Computed values

Formula, Symmetry, Case, Method, Result
V4MoGe3, I4/mcm, -, PBEsol, frequency of the lowest Γ-point optical mode (negative values denote imaginary frequencies) 97.99 cm-1
BaAgAlGa2, Imm2, -, SevenNet-l3i5 (machine-learned potential), frequency of the lowest Γ-point optical mode (negative values denote imaginary frequencies) 42.60 cm-1
monoclinic NiTlS, "C2/m, #12", -, PBEsol, frequency of the lowest Γ-point optical mode (negative values denote imaginary frequencies) 44.68 cm-1
orthorhombic Cl, "Cmce, #64", at 3 GPa, rev-vdW-DF2, frequency of the lowest Γ-point optical mode (negative values denote imaginary frequencies) 65.36 cm-1
monoclinic C₈H₆Se₂, "P2₁/c, #14", -, HSE06+D3(BJ), frequency of the lowest Γ-point optical mode (negative values denote imaginary frequencies) 31.28 cm-1
rhombohedral Nb₂Mn₃Mo, "R3̄m, #166", -, SevenNet-0 (machine-learned potential), frequency of the lowest Γ-point optical mode (negative values denote imaginary frequencies) 66.65 cm-1
monoclinic ordered Ba₀.₅Sr₀.₅PbSe₂, "P2/m, #10", -, PBEsol, frequency of the lowest Γ-point optical mode (negative values denote imaginary frequencies) 39.67 cm-1
monoclinic ordered PbS₀.₄Se₀.₂Te₀.₄, "C2/m, #12", -, PET-OMat-S (machine-learned potential), frequency of the lowest Γ-point optical mode (negative values denote imaginary frequencies) -28.95 cm-1
hexagonal UO₃, "P6/mmm, #191", -, PET-OMat-S (machine-learned potential), frequency of the lowest Γ-point optical mode (negative values denote imaginary frequencies) -175.3 cm-1
orthorhombic ordered GeS₀.₆Te₀.₄, "Immm, #71", -, LDA, frequency of the lowest Γ-point optical mode (negative values denote imaginary frequencies) -129.1 cm-1
MgZnTe2O8, P2, on the lattice of MgZnW2O8, PBEsol, frequency of the lowest Γ-point optical mode (negative values denote imaginary frequencies) 144.7 cm-1; mean electronic dielectric constant ε∞ 4.587; directionally averaged long-wavelength refractive index 2.142
rhombohedral BaAl₂TiO₆, "R3̄, #148", -, PBEsol, frequency of the lowest Γ-point optical mode (negative values denote imaginary frequencies) 69.83 cm-1; mean electronic dielectric constant ε∞ 3.716; strong-absorption onset (α = 10 μm⁻¹) 3.564 eV; reflectivity R(λ = 589 nm) 12.58 %; RI at 589 nm 2.099; extinction coefficient k at 589 nm 0.000